{"compound": "trigonal AgPdAl3", "space_group": "No. 156", "method": "TM", "remark": "doubtful: it includes the strain energy of another functional's geometry", "energy of mixing from Ag2Al3 and Pd2Al3 in the P-3m1 structure [meV/atom]": -39.82}